Pb4Zr3O10 (I4/mmm, #139)
functional: PBEsol
lowest optical phonon frequency at Γ (imaginary shown as negative): -120.4 cm^-1
589 nm reflectivity: 25.68 %
real part of the complex refractive index at 589 nm: 3.054
Im(ñ) at 589 nm: 0.001
real part of the complex refractive index at 193 nm: 2.066
Im(ñ) at 193 nm: 2.048

ordered Hf0.5Zr0.5Si (P4/mmm, #123)
functional: r²SCAN
lowest optical phonon frequency at Γ (imaginary shown as negative): 99.40 cm^-1

Tl3AgH4 (Imm2)
functional: PET-OMat-S (machine-learned potential)
lowest optical phonon frequency at Γ (imaginary shown as negative): 24.63 cm^-1

IrInF6 (R-3m)
functional: r²SCAN
lowest optical phonon frequency at Γ (imaginary shown as negative): -45.48 cm^-1

Li2CaGeSe4 (I-42m, #121)
functional: r²SCAN
lowest optical phonon frequency at Γ (imaginary shown as negative): 84.51 cm^-1

BeNi2Si (P4/mmm)
functional: PET-OMat-S (machine-learned potential)
lowest optical phonon frequency at Γ (imaginary shown as negative): 149.1 cm^-1

La2Rh2PdGa3 (Amm2, #38)
functional: PET-MAD-S 1.6 (machine-learned potential)
lowest optical phonon frequency at Γ (imaginary shown as negative): 48.54 cm^-1

Sc4W3S (Cmmm, #65)
functional: PBEsol
lowest optical phonon frequency at Γ (imaginary shown as negative): -70.31 cm^-1

AgCdSbS4 (I-4, #82)
functional: PET-OMat-S+D3(BJ) (machine-learned potential)
lowest optical phonon frequency at Γ (imaginary shown as negative): 43.56 cm^-1

K2SrSb2O7 (I4/mmm, #139)
functional: PBEsol
lowest optical phonon frequency at Γ (imaginary shown as negative): 93.85 cm^-1

IrRu4Ni3 (P2/m, #10)
functional: PBEsol
lowest optical phonon frequency at Γ (imaginary shown as negative): 75.02 cm^-1

Ti2Ir2Co2ZnAl (P-4m2, #115)
functional: PBEsol
lowest optical phonon frequency at Γ (imaginary shown as negative): 104.5 cm^-1

CdZn3S3Se (Cm)
functional: r²SCAN
lowest optical phonon frequency at Γ (imaginary shown as negative): 50.74 cm^-1

Al4B2As5Sb (P3m1, #156)
functional: PBEsol
lowest optical phonon frequency at Γ (imaginary shown as negative): 34.23 cm^-1

PbCdSn2Te4 (P2/m, #10)
functional: PBEsol
lowest optical phonon frequency at Γ (imaginary shown as negative): 23.65 cm^-1

Mg2Pt9Ir (P4/mmm)
functional: PBEsol
lowest optical phonon frequency at Γ (imaginary shown as negative): 57.56 cm^-1

ordered Sn0.1Ge0.1Si0.8 (Imm2, #44)
functional: GFN1-xTB (tight binding)
lowest optical phonon frequency at Γ (imaginary shown as negative): 44.88 cm^-1

Sr2PtH4 (I4/mmm, #139)
functional: PBEsol
lowest optical phonon frequency at Γ (imaginary shown as negative): 84.86 cm^-1

ordered Ge0.75Si0.25 (P2_1/m, #11), (001) in-plane biaxial strain of +2%, no out-of-plane cell relaxation
functional: GFN1-xTB (tight binding)
lowest optical phonon frequency at Γ (imaginary shown as negative): 52.23 cm^-1

FePt6Pd (P4/mmm)
functional: EAM (force field)
lowest optical phonon frequency at Γ (imaginary shown as negative): 76.84 cm^-1

MnFePt4Ga2 (P4/mmm, #123)
functional: r²SCAN
lowest optical phonon frequency at Γ (imaginary shown as negative): 60.34 cm^-1

Co5Ni3Ru2 (Amm2, #38)
functional: SevenNet-0 (machine-learned potential)
lowest optical phonon frequency at Γ (imaginary shown as negative): 62.05 cm^-1

InPbBi (Cm, #8)
functional: PET-OMAD-S (machine-learned potential)
lowest optical phonon frequency at Γ (imaginary shown as negative): 14.82 cm^-1

C12H12CrO6 (R3, #146), under 1 GPa pressure
functional: HSE06+D3(BJ)
lowest optical phonon frequency at Γ (imaginary shown as negative): 79.27 cm^-1

HoNi3B2 (P6/mmm, #191)
functional: MACE-MPA-0 (machine-learned potential)
remark: not the ground state
lowest optical phonon frequency at Γ (imaginary shown as negative): 122.5 cm^-1

Co2Ni (C2/m, #12)
functional: EAM (force field)
lowest optical phonon frequency at Γ (imaginary shown as negative): 160.0 cm^-1

GaVSe4 (Pnc2)
functional: PET-OMAD-S (machine-learned potential)
lowest optical phonon frequency at Γ (imaginary shown as negative): 39.30 cm^-1

MnFe2Si3 (Cmmm, #65)
functional: HSE06
remark: doubtful
lowest optical phonon frequency at Γ (imaginary shown as negative): 199.3 cm^-1

InCuGeS3 (Ama2, #40)
functional: PET-OMat-S (machine-learned potential)
lowest optical phonon frequency at Γ (imaginary shown as negative): 25.94 cm^-1

Ba2C2Br (C2/c, #15)
functional: SevenNet-0 (machine-learned potential)
remark: doubtful: it relaxed to a cell whose proportions differ from the given one's by over 8%
lowest optical phonon frequency at Γ (imaginary shown as negative): 55.69 cm^-1

YRuZn4 (F-43m, #216)
functional: rVV10
lowest optical phonon frequency at Γ (imaginary shown as negative): 92.28 cm^-1

Zn3S2Se (P6_3mc, #186), under 2 GPa pressure
functional: PBEsol
lowest optical phonon frequency at Γ (imaginary shown as negative): 33.73 cm^-1
mean high-frequency relative permittivity: 6.392
long-wavelength index of refraction (isotropic average): 2.528